## hexagonal CoZn3 (11-20) surface [P63/mmc]
r2SCAN+rVV10 results
surface energy σ: 1.53 J m⁻²